[GGA-PBE] AuCdSn2, thin film exposing the (10-10) face, thickness t ≈ 12 Å (ordered-cell indices), Sb substitution at the outermost Sn sites (remark: doubtful): DOS within ~0.2 eV of EF = 0.424 states/eV per atom
[GGA-PBEsol] GeSiCSn (P3m1): DOS within ~0.2 eV of EF = 0.067 states/eV per atom
[GGA-PBEsol] L21 Ni2MnSn: DOS within ~0.2 eV of EF = 0.652 states/eV per atom, mean magnitude of the group velocity on the Fermi surface = 4.387 10⁵ m/s, spin polarization around the Fermi energy = -27.68 %, largest on-site spin moment = 3.464 Bohr magnetons
[PW91] C40 TaSi2 (P6422), (0001) surface, 4.4 Å film: DOS within ~0.2 eV of EF = 0.596 states/eV per atom
[r²SCAN] TiNbC2 (R-3m): DOS within ~0.2 eV of EF = 0.300 states/eV per atom, mean magnitude of the group velocity on the Fermi surface = 6.516 10⁵ m/s
[rev-vdW-DF2] TaS2 (R-3m), sheet, 2 layers: DOS within ~0.2 eV of EF = 0.516 states/eV per atom
[GGA-PBE] GdEuO2 (R3m), (11-20) surface plane, 3.8 Å thick (remark: doubtful): DOS within ~0.2 eV of EF = 1.130 states/eV per atom, spin polarization around the Fermi energy = 3.08 %
[WC] orthorhombic NiGe: DOS within ~0.2 eV of EF = 0.300 states/eV per atom